Computed values

r2SCAN gives orthorhombic Cu1 Mg2 (Fddd) a reflectance (λ = 450 nm) of 82 %, a reflectance (λ = 550 nm) of 87 %, a reflectance (λ = 633 nm) of 87 % and a reflectance (λ = 650 nm) of 87 %.
r2SCAN gives HfTi4Al (Cmmm) a ΘCW of -16 K.
r2SCAN gives tetragonal F1 Sn3 Sr5 (I4/mcm) a bulk modulus K of 34 GPa.
r2SCAN+U predicts that triclinic B2 Fe1 O6 Sn1 (P-1) has a hole eff. mass (9° from a) of 24 m₀ and an effective mass of holes at an angle of 9° to [111] of 31 m₀.
r2SCAN gives monoclinic Hf1 Pt2 Y1 (P21/m) an average net Bader charge per Y atom of 1.78 e, an average net Bader charge per Hf atom of 1.77 e and an average net Bader charge per Pt atom of -1.77 e.
r2SCAN gives YHf2Zn6 (P6/mmm) a Re(ε) at 633 nm of -4.5 and an imaginary part of the relative permittivity at 633 nm of 15.
r2SCAN predicts that hexagonal Sb2 Sc6 Zn1 (P-62m) has a Sb local moment of -0.04 μB.
r2SCAN gives tetragonal Ca1 Ir2 Y2 (P4/mbm) a hyperbolic window width of 0.00 eV and an interband ε2 averaged over 800–2500 nm of 37.
r2SCAN gives tetragonal Th2 Zn1 (I4/mcm) a modulus of rigidity (G) of 31.4 GPa, an elastic modulus (E) of 81.8 GPa, a Poisson's ratio ν of 0.31, a mass density of 10.9 g cm⁻³, a hydrostatic bulk modulus of 70.0 GPa and a universal anisotropy index A^U of 0.28.
r2SCAN gives zeta-Mn2N a magnetization M of 0.00 μB per atom.
r2SCAN+U gives Tutton's salt Tl2Co(SO4)2·6H2O an energy separation to the next valence band of the same spin of 0.00 eV and an absolute energy difference between the majority- and minority-spin VBMs of 0.28 eV.
r2SCAN predicts that orthorhombic Cu2 Ge3 Y3 (Cmcm) has a number of electrons in occupied 4p states per Ge atom of 3.2 and a mean energy of the filled germanium 4p states measured from the Fermi level of -2.88 eV.
HSE06 predicts that monoclinic H1 Na2 P1 Zn1 (P21/m) has a calculated Eg (direct) of 2.52 eV and a calculated band-gap energy (incl. SOC) of 2.23 eV.
r2SCAN gives orthorhombic Ni1 Rh5 Zn6 (Immm) an atomic volume of 13.1 Å^3/atom.
r2SCAN predicts that rhombohedral Ga4 Ir1 Ni2 Sr1 (R-3m) has an average net Bader charge per Sr atom of 1.34 e, an average net Bader charge per Ni atom of -0.36 e, an average net Bader charge per Ir atom of -1.13 e and an average net Bader charge per Ga atom of 0.12 e.
r2SCAN+rVV10 predicts that Rb2LiAsI6 (I4) has an E_above_hull of 31 meV/atom, an energy of cohesion of 2.53 eV atom⁻¹, a mass density of 4.43 g cm⁻³ and a formation enthalpy with spin-orbit coupling of -1.014 eV atom⁻¹.
r2SCAN gives triclinic Ni1 Pd1 Te2 (P-1) an average net Bader charge per Ni atom of 0.06 e, an average net Bader charge per Pd atom of -0.14 e and an average net Bader charge per Te atom of 0.04 e.
r2SCAN+rVV10 gives cubic Ca2 F1 Sr1 (Fd-3m) a number of electrons in occupied 2p states per F atom of 5.8 and a mean energy of the filled fluorine 2p states measured from the Fermi level of -8.59 eV.
r2SCAN+rVV10 gives SrPd3Bi3 (P63/m) a CIELAB lightness L* of 77, a CIELAB a* of 1, a b* (CIELAB color) of 6 and a C* value in CIELAB color space of 6.
r2SCAN predicts that Sc6Rh5In (Immm) has an interband contribution to ε2 at 3 eV of 8.3 and an interband contribution to ε2 at 5 eV of 11.
r2SCAN+U predicts that triclinic As2 Cs1 Mo1 O8 (P-1) has an n-type DOS effective mass of 3.8 m₀, a 300 K effective density of conduction-band states NC of 1.9e+20 cm^-3, a gap to the next-higher conduction band in the same spin channel of 0.39 eV, a ΔE from CBM to opposite-spin CBM of 0.52 eV, an effective mass of holes of 6.3 m₀ and a valence-band density-of-states effective mass of 6.4 m₀.
r2SCAN gives CrMnZn2 (Pm) a number of electrons in occupied 3d states per Cr atom of 5.2, a mean energy of the filled chromium 3d states measured from the Fermi level of -2.26 eV, a number of electrons in occupied 3d states per Mn atom of 5.7, a mean energy of the filled manganese 3d states measured from the Fermi level of -3.17 eV, a number of electrons in occupied 3d states per Zn atom of 10 and a mean energy of the filled zinc 3d states measured from the Fermi level of -7.64 eV.
r2SCAN predicts that Cu5AgAu4 (P4/mmm) has a mean Cu Bader volume of 11.3 Å³, a mean Ag Bader volume of 16.4 Å³ and a mean Au Bader volume of 18.0 Å³.
r2SCAN predicts that monoclinic Eu1 F1 K2 O10 Si4 (P21/m) has a mean K Bader volume of 20.6 Å³, a mean Eu Bader volume of 15.3 Å³, a mean Si Bader volume of 2.8 Å³, a mean O Bader volume of 18.3 Å³ and a mean F Bader volume of 16.5 Å³.